DFT results

PET-OMat-S (machine-learned potential) gives Au₃GaSe₄ (gold gallium selenide) (No. 121) a bulk modulus B of 65 GPa. PET-OMat-S (machine-learned potential) gives Mn₃Fe₃Ge₂ (manganese iron germanide) (No. 59) (2:2 superlattice) a bulk modulus B of 202 GPa. PET-MAD-S 1.6 (machine-learned potential) gives AlGaSe₃ (aluminum gallium selenide) (No. 25) (1:1 superlattice) a bulk modulus B of 33 GPa. DFT (r2SCAN) gives AgGaSeS (No. 25) (3:3 superlattice) a bulk modulus B of 63 GPa. PET-OMAD-S (machine-learned potential) predicts that Ta₆GaPt intermetallic (No. 200) has a bulk modulus B of 199 GPa. PET-OMat-S (machine-learned potential) predicts that NaAgCd₂In₂S₆ (No. 6) (1:1 superlattice) has a bulk modulus B of 45 GPa. SevenNet-l3i5 (machine-learned potential) predicts that Sr₂SiGeO₆ (No. 123) (1:1 superlattice) has a bulk modulus B of 182 GPa. PET-OMat-S (machine-learned potential) predicts that Y4AgAuMg2 (P4/mmm) (1 + 1 superlattice) has a bulk modulus B of 54 GPa. MACE-MPA-0 (machine-learned potential) gives Mn₂Cu₅Ni₅ intermetallic (No. 25) (1:1 superlattice) (remark: not the ground state) a bulk modulus B of 142 GPa. PET-MAD-S 1.6 (machine-learned potential) predicts that Ba₂Ag₂BiSb (barium silver bismuth antimonide) (No. 164) (2:2 superlattice) has a bulk modulus B of 38 GPa. DFT-PBEsol gives fluorite-type PtIn₂ a bulk modulus B of 108 GPa. PET-OMat-S (machine-learned potential) gives VMn₂ intermetallic (No. 139) a bulk modulus B of 192 GPa.